- TaWS2Se2, As substituting for Se (next to 1 Ta and 2 W) in a sheet, 1 in 12: rMS-RPBEl (remark: doubtful: it includes the strain energy of another functional's geometry) substitution energy E_sub 1.40 eV
- ordered Mg0.5Cd0.5Te in No. 12: DFT (r2SCAN) lattice constant a 14.13 Å, b 4.252 Å, unit-cell edge length c 7.386 Å
- Ti2RuCoSi2 in No. 31: PET-OMat-S (machine-learned potential) lowest ω_opt(Γ) (< 0 if imaginary) 113.4 cm-1
- VP2S6 in No. 146, freestanding sheet, 1 layer: r²SCAN+D3(BJ) computed band gap E_g 0.00 eV
- W2CrSe4Te2 in P3m1, As substituting for Se (site 1 of 4), 1 in 16: PBEsol+DMFT highest long-lived on-site d-electron moment in the paramagnetic (PM) phase 3.083 μB, largest instantaneous d-shell magnetic moment 3.391 μB
- RbMgBO3 in No. 198: DFT (r2SCAN) 50th-percentile optical transition energy 13.47 eV
- La2IrRhP2O2 in No. 115, Mn substituting for Rh, 1 in 4: r²SCAN+rVV10 (remark: doubtful: it includes the strain energy of another functional's geometry) substitution energy E_sub -0.22 eV
- SrZn2AlSi(100) slab in No. 107, 8.5 Å film: DFT-PBEsol computed band gap E_g 0.00 eV
- MAX-phase V2GaC, As substituting for Ga, 1 in 8: DFT (r2SCAN) substitution energy E_sub 0.17 eV
- Hg2Zn4S3Se3 in No. 1, Cd substituting for Zn (site 2 of 4), 1 in 8: hybrid DFT (HSE06) (remark: doubtful: it includes the strain energy of another functional's geometry) substitution energy E_sub 0.25 eV
- ScPt4Al3(11-20) slab in No. 166, 4.3 Å film: DFT-PBEsol work function Φ 4.42 eV
- Rb2InBiI6 in No. 146: DFT-PBEsol harmonic mean of the directional hole effective masses 0.110 mₑ, Voigt–Reuss–Hill shear modulus 4.32 GPa, Hill-averaged Young's modulus 11.68 GPa, second-order elastic constant C11 20.80 GPa, second-order elastic constant C12 12.34 GPa, second-order elastic constant C13 11.22 GPa
- Pb4SnS4Se in No. 44: hybrid DFT (HSE06) formation energy -0.53 eV per atom
- ordered Sn0.4Si0.6 in No. 8, Sb substituting for Sn (site 1 of 4), 1 in 12: r²SCAN+SOC (remark: doubtful: it includes the strain energy of another functional's geometry) substitution energy E_sub 0.71 eV
- Ag5Cu3(100) slab in No. 12, 9.0 Å film: DFT (r2SCAN) mean nearest-neighbor separation 2.607 Å, extent of the slab's atomic coordinates along the surface normal 8.912 Å, minimum interatomic distance 2.440 Å
- RbAuS2 in No. 127: hybrid DFT (HSE06) compression modulus 25 GPa